Calculated properties

Calculations on polar orthorhombic (Pca21) ZrO$_{2}$ with Y on 6.25% of the cation sites and F on 3.12% of the anion sites (stress-free, one quasi-random Zr30Y2O62F2 cell, single domain, axis 1 the long one and 3 along the polarization as counted from fluorite) with DFT-HSE06 (remark: not checked against measurements) yield an elastic constant C11 of 338 GPa, an elastic constant C22 of 390 GPa, an elastic constant C33 of 385 GPa, an elastic constant C23 of 129 GPa, an elastic constant C13 of 97 GPa and an elastic constant C12 of 130 GPa.
Calculations on wurtzite AlN co-doped with Ca (4.17% of cation sites) and Zr (4.17% of cation sites) (stress-free, one quasi-random Al44Ca2Zr2N48 cell, single domain) with DFT-PBEsol (remark: not checked against measurements) yield an elastic constant C11 of 339 GPa, an elastic constant C12 of 137 GPa, an elastic constant C13 of 114 GPa, an elastic constant C33 of 300 GPa and an elastic constant C44 of 101 GPa.
With DFT-PBEsol, we obtain for Pca2₁ Hf$_{0.5}$Zr$_{0.5}$O$_{2}$ with Lu on 6.25% and Ta on 6.25% of the cation sites (stress-free, one quasi-random Hf14Zr14Lu2Ta2O64 cell, single domain, axis 1 the long one and 3 along the polarization as counted from fluorite) (remark: not checked against measurements) an elastic constant C11 of 371 GPa, an elastic constant C22 of 382 GPa, an elastic constant C33 of 371 GPa, an elastic constant C23 of 127 GPa, an elastic constant C13 of 114 GPa and an elastic constant C12 of 147 GPa.
Calculations on Y-doped wurtzite GaN with Y on 16.7% of cation sites ((0001) film at +3% biaxial strain, one quasi-random Ga40Y8N48 cell, single domain) with DFT-r2SCAN (remark: not checked against measurements) yield an elastic constant C11 of 250 GPa, an elastic constant C12 of 98 GPa, an elastic constant C13 of 95 GPa, an elastic constant C33 of 245 GPa and an elastic constant C44 of 86 GPa.
Calculations on polar orthorhombic (Pca21) ZrO$_{2}$ with In on 6.25% of the cation sites and compensating vacancies on 1.56% of the O sites ((001) film at -2% biaxial strain, one quasi-random Zr30In2O63 cell, single domain, axis 1 the long one and 3 along the polarization as counted from fluorite) with DFT (LDA) (remark: not checked against measurements) yield an elastic constant C11 of 436 GPa, an elastic constant C22 of 391 GPa, an elastic constant C33 of 413 GPa, an elastic constant C23 of 156 GPa, an elastic constant C13 of 152 GPa and an elastic constant C12 of 207 GPa.
With DFT-HSE06, we obtain for polar orthorhombic (Pca21) ZrO$_{2}$ with Fe on 18.8% of the cation sites and compensating vacancies on 4.69% of the O sites (stress-free, one quasi-random Zr26Fe6O61 cell, single domain, axis 1 the long one and 3 along the polarization as counted from fluorite) (remark: not checked against measurements) an elastic constant C11 of 229 GPa, an elastic constant C22 of 333 GPa, an elastic constant C33 of 330 GPa, an elastic constant C23 of 98 GPa, an elastic constant C13 of 51 GPa and an elastic constant C12 of 86 GPa.
With DFT-PBEsol, we obtain for Y-doped polar orthorhombic (Pca2_1) Hf$_{0.5}$Zr$_{0.5}$O$_{2}$ with Y on 6.25% of cation sites, compensating vacancies on 1.56% and uncompensated vacancies on 3.12% of the O sites (stress-free, one quasi-random Hf15Zr15Y2O61 cell, single domain, axis 1 the long one and 3 along the polarization as counted from fluorite) (remark: not checked against measurements) an elastic constant C11 of 345 GPa, an elastic constant C22 of 355 GPa, an elastic constant C33 of 342 GPa, an elastic constant C23 of 122 GPa, an elastic constant C13 of 114 GPa and an elastic constant C12 of 143 GPa.
Calculations on layer-ordered wurtzite AlN with Y on 8.33% of cation sites, all in every second (0001) cation layer (stress-free, Al44Y4N48 cell, single domain) with DFT-r2SCAN (remark: not checked against measurements) yield an elastic constant C11 of 357 GPa, an elastic constant C12 of 138 GPa, an elastic constant C13 of 110 GPa, an elastic constant C33 of 341 GPa and an elastic constant C44 of 107 GPa.
With DFT-r2SCAN, we obtain for polar orthorhombic (Pca21) ZrO$_{2}$ with Ga on 12.5% of the cation sites and F on 6.25% of the anion sites (stress-free, one quasi-random Zr28Ga4O60F4 cell, single domain, axis 1 the long one and 3 along the polarization as counted from fluorite) (remark: not checked against measurements) an elastic constant C11 of 269 GPa, an elastic constant C22 of 353 GPa, an elastic constant C33 of 363 GPa, an elastic constant C23 of 126 GPa, an elastic constant C13 of 77 GPa and an elastic constant C12 of 103 GPa.
With r2SCAN+rVV10, we obtain for Gd-doped wurtzite GaN with Gd on 16.7% of cation sites ((0001) film at -2% biaxial strain, one quasi-random Ga40Gd8N48 cell, single domain) (remark: not checked against measurements) an elastic constant C11 of 303 GPa, an elastic constant C12 of 152 GPa, an elastic constant C13 of 121 GPa, an elastic constant C33 of 322 GPa and an elastic constant C44 of 65 GPa.
With DFT-r2SCAN, we obtain for polar orthorhombic (Pca21) Hf0.5Zr0.5O2 with Al on 6.25% of the cation sites, compensating vacancies on 1.56% of the O sites and uncompensated vacancies on 1.56% of the O sites (stress-free, one quasi-random Hf15Zr15Al2O62 cell, single domain, axis 1 the long one and 3 along the polarization as counted from fluorite) (remark: not checked against measurements) an elastic constant C11 of 319 GPa, an elastic constant C22 of 382 GPa, an elastic constant C33 of 385 GPa, an elastic constant C23 of 129 GPa, an elastic constant C13 of 94 GPa and an elastic constant C12 of 125 GPa.
With DFT-r2SCAN, we obtain for polar orthorhombic (Pca21) ZrO$_{2}$ with Co on 3.12% of the cation sites and compensating vacancies on 1.56% of the O sites (stress-free, one quasi-random Zr31CoO63 cell, single domain, axis 1 the long one and 3 along the polarization as counted from fluorite) (remark: not checked against measurements) an elastic constant C11 of 332 GPa, an elastic constant C22 of 370 GPa, an elastic constant C33 of 374 GPa, an elastic constant C23 of 122 GPa, an elastic constant C13 of 98 GPa and an elastic constant C12 of 126 GPa.
With DFT-r2SCAN, we obtain for wurtzite ZnO with Mg on 33.3% of the cation sites ((0001) film at -2% biaxial strain, one quasi-random Zn32Mg16O48 cell, single domain) (remark: not checked against measurements) an elastic constant C11 of 214 GPa, an elastic constant C12 of 129 GPa, an elastic constant C13 of 111 GPa, an elastic constant C33 of 242 GPa and an elastic constant C44 of 37 GPa.
With r2SCAN+rVV10, we obtain for wurtzite AlN with Mg on 8.33% of the cation sites and Hf on 8.33% of the cation sites ((0001) film at -1% biaxial strain, one quasi-random Al40Mg4Hf4N48 cell, single domain) (remark: not checked against measurements) an elastic constant C11 of 373 GPa, an elastic constant C12 of 154 GPa, an elastic constant C13 of 118 GPa, an elastic constant C33 of 332 GPa and an elastic constant C44 of 105 GPa.
Calculations on polar orthorhombic (Pca21) ZrO$_{2}$ with Ge on 6.25% of the cation sites ((111) film at +2% biaxial strain, one quasi-random Zr30Ge2O64 cell, single domain, axis 1 the long one and 3 along the polarization as counted from fluorite) with r2SCAN+rVV10 (remark: not checked against measurements; the polar phase is strongly distorted) yield an elastic constant C11 of 240 GPa, an elastic constant C22 of 355 GPa, an elastic constant C33 of 367 GPa, an elastic constant C23 of 121 GPa, an elastic constant C13 of 66 GPa and an elastic constant C12 of 89 GPa.
Calculations on wurtzite AlN with Ca on 4.17% of the cation sites and Sn on 4.17% of the cation sites (stress-free, one quasi-random Al44Ca2Sn2N48 cell, single domain) with DFT-HSE06 (remark: not checked against measurements) yield an elastic constant C11 of 372 GPa, an elastic constant C12 of 136 GPa, an elastic constant C13 of 111 GPa, an elastic constant C33 of 345 GPa and an elastic constant C44 of 111 GPa.